DFT results

Compound  Space group  Method  Computed band gap Eg [eV]
Ce1 K4 Se8 Y3  R-3m, #166  HSE06  2.8